[HSE06 on r2SCAN+rVV10 geometries] Fe in place of Zn at the 180° domain wall on (21-30) in wurtzite ZnO, an IDB* with a kink every 2½ cells, whose step moves those kinks, charge +1, one defect per 89 Å² of wall (remark: not checked against measurements; uncorrected for its images' field, which can attract the wall): binding energy to the wall (positive if they attract) = 0.081 eV, size of its energy difference between the two domains = 0.002 eV
[PBEsol ΔSCF on r2SCAN+rVV10 geometries] hydroxylated monoclinic ZrO2 (-111) facet with 4.5 μ-OH groups per nm², surface Zr atom (bonded to 7 O and H; 1.2 Å below the adsorbate-free surface's top heavy atom) beside intact adsorbed SiH2(NHtBu)2, θ = 0.75 nm⁻² (remark: its lab check passed, but had no case like this; its calibration, in a metal, may not carry over; a bond of the surface opens; less sure for a transition metal in a compound): core-level Zr 3d5/2 binding energy (from the vacuum level of the adsorbate-free surface, calibrated to one measured line) = 186.08 eV
[CCSD(T)//ωB97X-D3(BJ)] protolysis of Rh(C4H6)Cp with PH3 in the gas phase, yielding Rh(CH2CHCHCH2)(PH2) + CpH (remark: the same calculation in ωB97M-V missed its lab check on transition metals' reaction enthalpies): reaction enthalpy at 298 K = 185.9 kJ/mol
[DD-r2SCAN] wurtzite gallium mononitride in P63mc, Sn_{Ga}–H_{i} complex, most stable configuration of each charge state (remark: not checked against measurements): lowest principal value of the elastic dipole (positive if it expands the crystal) (charge 0) = 10.5 eV, middle principal value of the elastic dipole (positive if it expands the crystal) (charge 0) = 11.8 eV, highest principal value of the elastic dipole (positive if it expands the crystal) (charge 0) = 14.2 eV
[r2SCAN meta-GGA] substitutional W on a Ti site at the C54 TiSi2(001)/Si-terminated 3C-SiC(111) coincidence interface, substitution for Ti, distance to interface plane 3.4 Å, 1 solute/0.59 nm², 3:7 surface cells, twisted by 10.7°, SiC strained by 1.6% and 1% in plane, shortest axis a and longest c (remark: not checked against measurements; an idealized interface, with no sites tried inside the SiC): segregation energy from a substitutional site in bulk TiSi2 (negative if bound) = 0.07 eV
[PBE0-D3(BJ)//ωB97X-D3(BJ)] gas-phase ion-pair formation e⁻ + TeMe(OtBu) → Te(OtBu)⁺ + CH3⁻ + e⁻ (remark: not checked against measurements): thermochemical threshold energy at 0 K = 10.16 eV
[HSE06 hybrid DFT] wurtzite CdS in P63mc, Pb on Cd's site (remark: a further charge may be stable): highest stable charge = 2 e, lowest stable charge = 0.00 e
[one-shot HSE06 on r2SCAN+rVV10 orbitals and geometries] a free-standing (100) film of 8 cation layers cut from rock salt (Fm-3m) ZnO, 2×2 cell, with 4 H2O taken up on each face per 36 Å² cell (remark: not checked against measurements; sensitive to the arrangement of H; the k-mesh can miss a band edge): electron affinity (from the bulk band edge, mean of both faces) = 4.06 eV
[transition-state theory on r2SCAN+rVV10 with PBEsol's prefactor] a single Co adatom at an A step (with a square microfacet) of Pd(111) (remark: this method missed its lab check on barriers; the adatom is metastable, as it's lower once it enters or rearranges the surface; the slab's magnetism may be an artefact): rate per path of hopping on the terrace (25 °C) = 3.1e+10 s⁻¹, rate per path of hopping on the terrace (100 °C) = 7.7e+10 s⁻¹
[HSE06 hybrid DFT] β-gallium sesquioxide, point defect Mo_{Ga}, charge +2, spin 1/2, on the Ga site with 6 O at a mean 2.00 Å, about Cs symmetry, nucleus: Ga with 4 O at 1.82 to 1.91 Å, 3.52 Å from the atom with the most spin, mean of 2 alike (remark: the isotropic part lacks core polarization): principal ⁶⁹Ga hyperfine value (smallest in size) = 8.17 MHz, principal ⁶⁹Ga hyperfine value (middle in size) = 8.28 MHz, principal ⁶⁹Ga hyperfine value (largest in size) = 10.6 MHz
[PBEsol at r2SCAN's lattice] HfO2 in Pca21, C on O's site next to N on O's site, charge +1, at a 4-fold site of O, C1 symmetry, local vibrational mode: the only one, mainly a stretch of N-C (remark: its lab check passed, but had no case like this): harmonic wavenumber = 1332 cm-1
[RPBE] molybdenite (moly disulfide) in P63/mmc, C_{S}–Ti_{Mo} complex, 2H, expt. lattice constants, q = 0, Cs defect symmetry: mean distance from C to 2 Mo neighbours (for the defect's C) = 1.993 Å
[r2SCAN meta-GGA] non-crystalline In-Ga oxide of metal composition In:Ga = 2:1, O atom (bonded to 3 In and 1 Ga; 3.39 Å from the defect) at interstitial H (charge +1; as a hydroxyl; nearest metals In at 2.4 Å, In at 2.4 Å, In at 2.7 Å, Ga at 2.7 Å and Ga at 2.9 Å) (remark: such values missed their lab check; a learned potential made the glass): quadrupole coupling C_Q of ¹⁷O = -2.57 MHz, field-gradient asymmetry η = 0.20
[r2SCAN on HSE06 geometries] sapphire (aluminum(III) oxide), N_{O}–Y_{Al} complex, charge 0, spin 1/2, about C1 symmetry, nucleus: O with 4 Al at 1.86 to 1.97 Å, 2.62 Å from the atom with the most spin (remark: in a test radical the isotropic part was over 25% off the all-electron value): isotropic ¹⁷O hyperfine coupling a = -11.0 MHz, axial ¹⁷O hyperfine coupling b (A∥ = a + 2b) = -6.74 MHz
[r2SCAN meta-GGA] non-crystalline In-Zn oxide of metal composition In:Zn = 2:1, In atom (bonded to 6 O; 2.71 Å from the defect) at two interstitial H from a split H2 (charge 0; as one H on metal and a hydroxyl; the metals nearest to either H are Zn at 1.6 Å, Zn at 2.4 Å, In at 2.5 Å, Zn at 2.6 Å and In at 2.7 Å) (remark: such values missed their lab check, which had only other elements; a learned potential made the glass): quadrupole coupling C_Q of ¹¹⁵In = -204 MHz, field-gradient asymmetry η = 0.59
[rev-vdW-DF2] atomic F adsorbed on Si-terminated C54-TiSi2(111) precovered with 15.4 F per nm², 1.36 nm² cell (remark: the surface itself rearranges; the layer rearranges into a lower form than its reference; an adsorbed state may be short-lived; the layer has a lower arrangement that the search missed; may include a further rebuilding of the surface): net Bader charge on the adsorbate = -0.85 e, work function change on adsorption = 0.11 eV, highest harmonic wavenumber of the adsorbate = 525 cm-1
[r2SCAN+rVV10//rev-vdW-DF2] atomic Si adsorbed on Si-terminated Mo3Si(110) precovered with 17.7 F per nm², surface cell area 1.35 nm² (remark: the same calculation in rev-vdW-DF2 missed its lab check on clean surfaces; the surface itself rearranges; the layer rearranges into a higher form than its reference, and a lower one may exist; an adsorbed state may be short-lived): formation energy (against SiH4(g) and H2(g)) = 3.04 eV, change in adsorption energy from the clean surface (positive if weaker) = 3.56 eV
[r2SCAN+rVV10] (110) ZnF2 with one additional ZnF2 unit, ligand transfer F* + BCl3 → Cl* + BFCl2, which hands Cl to the added Zn atom (originally bonded to 5 F), 1.65 nm² surface cell (remark: not checked against measurements): adsorption energy before reaction (negative if bound) = -1.56 eV, reaction energy (from the separated reactants to the adsorbed products, before desorption) = -1.43 eV, reaction energy (from the separated reactants to the separated products, in the surface's lowest form found) = -1.02 eV
[r2SCAN+rVV10 with HSE06 band edges] Ge4SeS3 in P-1, point defect Pd_{i}, chemically ordered alloy (remark: a lower state may be missing; a charge may not be stable; such peaks were too low in GaN): emission peak if radiative (electron capture at charge +1) = 0.96 eV
[r2SCAN+rVV10] GeSe2 in the amorphous state, reaction Se-Se + HCl → Se-Cl + H-Se of one molecule with one Se-Se bond, at one 2.44 Å bond picked as typical, with the attacked Se bonded to 1 Ge and 1 Se, and the leaving Se to 1 Ge and 1 Se at an angle of 93° to the bond (remark: a learned potential made the glass; other bonds change too; the gap nearly closes, so one determinant may be unreliable): zero-point correction to the transition-state energy (relative to the free gas and the empty glass) = -0.04 eV
[r2SCAN meta-GGA] hafnium metal (Hf) in P63/mmc, interstitial Si (Si_{i}) diffusion (remark: not checked against measurements; activation energies built on it missed their lab check): migration barrier (within the (001) plane) = 1.02 eV, migration barrier (in all three dimensions) = 1.41 eV
[r2SCAN+rVV10//rev-vdW-DF2] reaction AlH3(N(CH3)3)* → AlH3* + N(CH3)3* on Al/Ir-terminated IrAl(110) precovered with 9.8 F per nm², surface cell area 1.02 nm² (remark: the same calculation in rev-vdW-DF2 missed its lab check on clean surfaces' barriers; the surface itself rearranges; a bond is so stretched that an adsorbate may be little more than its pieces; the layer rearranges into a lower form than its reference; it may split as it lands; the layer has a lower arrangement that the search missed; counts from the reactant's rearranged layer; the search may have missed a lower arrangement of the layer; may include a further rebuilding of the surface; no saddle was found on the path): energy of the proposed path's top above the adsorbed reactant = 1.08 eV
[r2SCAN+rVV10] H-terminated 2×1 surface of 3C-SiC(001), neutral B atom on Si's site, 1.52 nm² surface cell (remark: this method missed its lab check; a carrier lies partly on the slab's underside; may include the trapping of the dopant's carrier): segregation energy from the ninth atomic layer to the top atomic layer (negative if favourable) = -1.24 eV, segregation energy from the ninth atomic layer to the third atomic layer (between the dimer rows) (negative if favourable) = 0.33 eV, segregation energy from the ninth atomic layer to the top atomic layer, with that site's H gone to the gas as ½ H2 (negative if favourable) = -1.33 eV
[r2SCAN+rVV10] amorphous SiO2 of ordinary density, built by bond switching, reaction Si-O + HBr → Si-Br + H-O of one molecule with one Si-O bond, at one 1.63 Å bond picked for a low product, with the attacked Si bonded to 4 O, and the leaving O to 2 Si at an angle of 133° to the bond, in the product (remark: the glass is a bond-switching model): distance from the attacked Si to the leaving O = 3.00 Å, distance from the attacked Si to the molecule's Br = 2.22 Å, distance from the molecule's Br to the transferred H = 2.60 Å, distance from the leaving O to the transferred H = 0.97 Å
[r2SCAN molecular dynamics] boron nitride (BN) in F-43m, B knock-on, primary knock-on atom with 4 bonds to N, directed along [-1 0.15 0.55], 46° from head-on with a bonded neighbor, aimed 0.7 Å wide of the N atom 2.9 Å ahead, 184-atom system at 0 K (remark: not checked against measurements; from the kinematics of one head-on collision with a free atom): minimum H ion energy to give the threshold recoil (for any lasting damage) = 298 eV, minimum He ion energy to give the threshold recoil (for any lasting damage) = 118 eV, minimum B ion energy to give the threshold recoil (for any lasting damage) = 93.0 eV, minimum F ion energy to give the threshold recoil (for any lasting damage) = 101 eV, minimum Ar ion energy to give the threshold recoil (for any lasting damage) = 139 eV, minimum As ion energy to give the threshold recoil (for any lasting damage) = 211 eV
[HSE06-D3(BJ)//r2SCAN+rVV10] Br-terminated Ge(100)-(2×1) (one Br per dimer atom), etch step (*Ge)2(*GeBr)GeBr + HF(g) → (*Ge)2(*GeBr)GeF + HBr(g) (HF replacing Br), 1.28 nm² surface cell (remark: r2SCAN+rVV10 missed its lab check on barriers): activation barrier (from the adsorbed state) = 1.31 eV, transition-state energy (relative to the separated reactants) = 1.12 eV, reverse barrier (from the adsorbed products) = 0.66 eV, overall barrier (largest rise from any state to a later one, desorption included) = 1.31 eV
[ωB97X-D3(BJ)] reactant complex of the gas-phase oxidative addition Ru(cod)(CO)2 + CH3CH2I → Ru(C2H5)(cod)I(CO)2, singlet; cod: 1,5-cyclooctadiene: C-I distance (bond that the reaction breaks) = 2.13 Å, C-I Mayer bond order (bond that the reaction breaks) = 1.00, Ru-C distance (bond that the reaction forms) = 3.79 Å, Ru-C Mayer bond order (bond that the reaction forms) = 0.00, Ru-I distance (bond that the reaction forms) = 2.67 Å, Ru-I Mayer bond order (bond that the reaction forms) = 0.57
[r2SCAN meta-GGA] vanadium(III) nitride (VN) in P-6m2, interstitial Re (Re_{i}) diffusion: Bader charge of Re (at the transition state) = 0.72 e, magnetic moment of Re (at the transition state) = 0 μB, relaxation volume (at the transition state) = 25.3 Å³, shortest Re-N distance (at the transition state) = 1.84 Å, shortest Re-V distance (at the transition state) = 2.10 Å
[ωB97M-V/SMD//B3LYP-D4] the aqueous cleavage of the Hf-O bond of HfF3-OHf(OH)3 (a cluster model of HfO2) by acid hydrolysis with H3O⁺, 3 further explicit waters, etchant at 1 mol/L, hydrolysis (remark: this method missed its lab check; the metal has fewer neighbors than in many solids, so may react far more easily than its film; the metal may hold too few waters; ωB97M-V's barriers on metals are below measured ones; forms with a further bridge, which can be much lower, were left out): Gibbs energy barrier at 25 °C (largest rise from the reactants or any minimum reached first) = 72.0 kJ/mol, log10 of the Eyring rate per bond in s⁻¹ (25 °C, 1 mol/L of etchant) = 0.2
[ωB97M-V//ωB97X-D3(BJ)] homogeneous gas-phase protolytic reaction between Ta(OH)3Cl2 and H2O producing Ta(OH)4Cl and HCl (remark: this method missed its lab check on transition metals' reaction enthalpies): reaction enthalpy at 298 K = 8.3 kJ/mol, Gibbs energy of reaction at 100 °C and 1 bar = 11.9 kJ/mol, Gibbs energy of reaction at 200 °C and 1 bar = 12.4 kJ/mol, Gibbs energy of reaction at 300 °C and 1 bar = 12.8 kJ/mol, Gibbs energy of reaction at 400 °C and 1 bar = 13.0 kJ/mol
[r2SCAN meta-GGA] non-crystalline In-Zn oxide of metal composition In:Zn = 1:2, O atom (bonded to 2 In and 2 Zn; 3.71 Å from the defect) at an O vacancy holding two H (charge +2; as one H on metal and a hydroxyl; the missing O was bonded to 2 In and 2 Zn; nearest metals Zn at 1.9 Å, In at 2.4 Å, Zn at 2.7 Å, In at 2.7 Å and Zn at 3.1 Å) (remark: not checked against measurements; a learned potential made the glass; without the cell's charged background, about 0.2 eV higher per unit of positive charge; with the core hole its sign may differ): initial-state O 1s binding-energy shift (relative to its element's mean in the defect-free film) = -0.19 eV, initial-state O 1s binding-energy shift (relative to the same atom without the defect) = -0.05 eV
[r2SCAN meta-GGA] amorphous In-Ga-Zn oxide (In:Ga:Zn = 3:2:1), O atom (bonded to 2 In, 1 Ga and 1 Zn; 2.83 Å from the defect) at interstitial H (charge -1; as a hydroxyl; nearest metals In at 2.6 Å, Zn at 2.6 Å, In at 2.7 Å, Ga at 2.8 Å and Ga at 3.0 Å) (remark: not checked against measurements; a learned potential made the glass; it may ionize in a larger cell; metals trap two of the electrons, and in HSE06 such forms are almost never as stable as charge +1; without the cell's charged background, about 0.2 eV higher per unit of positive charge; with the core hole its sign may differ): initial-state O 1s binding-energy shift (relative to its element's mean in the defect-free film) = 0.12 eV, initial-state O 1s binding-energy shift (relative to the same atom without the defect) = 0.00 eV